Q: What does DD-PBE0 + transition-state theory with r2SCAN prefactors give for interstitial H in amorphous In-Zn-O with an In/Zn atomic ratio of 2/1 (168-atom supercell, sample 2) (remark: a learned potential made the glass; the activation energy is too high, to judge by measurements)?
A: The log10 of the frequency factor D<sub>0</sub> for diffusion in cm²/s, charge +1, 100–400 °C is -0.5.

Task: estimate the PBEsol on HSE06 geometries result for Mn on Ga's site next to interstitial Li in wurtzite GaN (P63mc) (charge 0, spin 5/2, about Cs symmetry, nucleus: Ga with 4 N at 1.93 to 1.96 Å, 3.14 Å from the atom with the most spin, mean of 2 alike).
Answer: nuclear quadrupole coupling constant (NQCC) of gallium-69 -4.99 MHz and net spin within the atom's Voronoi cell 0.009 electrons

Q: What does rev-vdW-DF2 give for Sc(Me-amd)3 adsorbed on Al/Sc-terminated Al3Sc(111) precovered with 15.3 Al per nm² (2.03 nm² cell, Me-amd: N,N'-dimethylacetamidinate) (remark: the surface itself rearranges; the layer rearranges into a higher form than its reference, and a lower one may exist)?
A: The net Bader charge of the adsorbate is -0.43 e, the adsorbate-induced work function change is -1.37 eV and the harmonic ν<sub>max</sub> of the adsorbate is 3064 cm⁻¹.

Task: estimate the r2SCAN with half a core hole result for an O atom (neighbours In at 2.11 Å (which has 5 O), In at 2.18 Å (5 O), In at 2.27 Å (6 O), In at 2.27 Å (6 O); 2.71 Å from the defect) at an O vacancy (charge 0; the missing O was bonded to 4 In; nearest metals In at 2.0 Å, In at 2.1 Å, In at 2.3 Å, In at 2.8 Å and In at 3.4 Å) in amorphous In<sub>2</sub>O<sub>3</sub> (remark: such values missed their lab check; a learned potential made the glass; the structure isn't a minimum in HSE06; it may ionize in a larger cell).
Answer: ΔE<sub>onset</sub> (O K-edge XAS, relative to the same atom without the defect) -0.96 eV and centre-of-gravity shift of the O K-edge absorption spectrum with respect to the same atom in the defect-free cell -0.51 eV

Task: estimate the r2SCAN+rVV10 result for one HCl molecule on free-standing graphene with a 16-atom hole (four rings, fused as in pyrene) whose 10 rim atoms are replaced by O (in its physisorption well).
Answer: COM–sheet midplane separation 0.08 Å, lateral dist. from CoM to defect center 0.54 Å, acute angle between the line from the molecule's Cl to its H and the sheet's normal 89 degrees, QTAIM charge of the molecule -0.01 e, nearest H–O distance (H in the molecule, O in the sheet) 2.24 Å and r_ClH of the molecule 1.282 Å

Task: estimate the LDA result for wurtzite Al0.75Sc0.25N with Mg on 8.33% of the cation sites and Si on 8.33% of the cation sites (stress-free, one quasi-random Al28Sc12Si4Mg4N48 cell, uniform polarization reversal through the layered hexagonal structure) (remark: the same calculation in r2SCAN+rVV10 missed its lab check; real films switch at far lower fields).
Answer: intrinsic coercive field from the maximum slope of the switching path, forward 12.6 MV/cm and intrinsic E<sub>c</sub> from the steepest slope of the path (backward) 12.7 MV/cm

Q: What does r2SCAN+rVV10 give for the reaction S-S + HCl → S-Cl + H-S of one molecule with one S-S bond in amorphous GeS2 (at one 2.06 Å bond picked as typical, with the attacked S bonded to 1 S and 1 Ge, and the leaving S to 1 S and 1 Ge at an angle of 95° to the bond, with the molecule beside it, before it reacts) (remark: a learned potential made the glass)?
A: The interatomic distance between the attacked and leaving sulfur atoms is 2.06 Å, the d(S–Cl) between the attacked atom and the Cl from the molecule is 3.65 Å, the r(Cl_mol···H_transferred) is 1.29 Å and the r(leaving S···transferred H) is 3.75 Å.

Task: estimate the r2SCAN+rVV10 result for the reaction NH2(g) + H* → NH3(g) (abstraction by a radical) at a surface N atom on AlN(000-1) covered with H (θ(H) = 3/4 of atop sites, 1.00 nm² surface cell) (remark: its k-points omit Γ, so the gap may be too wide).
Answer: vacuum-referenced LUMO level of the slab after the step and desorption of any gaseous product -3.88 eV

Task: estimate the LAK on r2SCAN geometries result for an O atom (bonded to 1 In and 2 Ga; to 1 In and 3 Ga without the defect; 2.04 Å from the defect) at an O vacancy holding two H (charge +2; as one H on metal and a hydroxyl; the missing O was bonded to 1 In, 1 Ga and 2 Zn; nearest metals Zn at 1.9 Å, Zn at 2.0 Å, Ga at 2.2 Å, In at 2.4 Å and Ga at 3.5 Å) in non-crystalline In–Ga–Zn oxide with [In]:[Ga]:[Zn] = 1:4:1 (remark: such values missed their lab check; a learned potential made the glass; the structure isn't a minimum in HSE06).
Answer: C_Q (e²qQ/h) of ¹⁷O 5.18 MHz

Task: estimate the rev-vdW-DF2 result for the reaction N2O* → NO* + N* on Mo(110) precovered with 1.7 PhEt per nm² (1.75 nm² cell, PhEt: ethylbenzene) (remark: the search may have missed a lower arrangement of the layer).
Answer: N–N distance at the transition state (breaking bond) 1.78 Å, ν<sub>imag</sub> of the transition state (magnitude, slab frozen) 370 cm⁻¹, net atomic Bader charges summed over the adsorbate in the transition state -1.81 e and ZPE correction to the forward barrier -0.04 eV

Task: estimate the DD-PBE0 on HSE06 geometries result for Fe on B's site in BN (F-43m) (charge 0, spin 5/2, about Td symmetry, nucleus: Fe with 4 N at 1.81 Å, part of the defect and with the most spin) (remark: transition-metal guests' couplings missed their lab check; the orbital term is left out, and may be large).
Answer: isotropic ⁵⁷Fe hyperfine coupling constant A<sub>iso</sub> -12.6 MHz and ⁵⁷Fe dipolar hyperfine parameter A<sub>dip</sub> (A∥ = A<sub>iso</sub> + 2A_dip) 0.00 MHz

Task: estimate the HSE06 result for a Ga vacancy with added H near the interface of amorphous SiO2 on β-Ga2O3(-201) (2.5 Å into the β-Ga2O3 from interface 1) (remark: one site in one model; not checked against measurements).
Answer: binding energy of H relative to a free H atom (positive if bound), charge state -1 before and after binding 4.22 eV, binding energy of H relative to a free H atom (positive if bound), charge state -2 before and after binding 5.22 eV and binding energy (positive if bound) relative to a free H atom (Fermi level at the CBM of β-Ga2O3) 3.51 eV